DFT results

orthorhombic Cr3MoFe2 (Amm2, orthorhombic) was studied in SCAN+rVV10 (remark: doubtful: it includes the strain energy of another functional's geometry), where its E_form equals 0.18 eV atom⁻¹.
Sb substituting for Cu in delafossite CuAlO2 (R-3m) (1 in 13) was studied in SevenNet-l3i5 (machine-learned potential), where its substitutional energy equals 1.02 eV.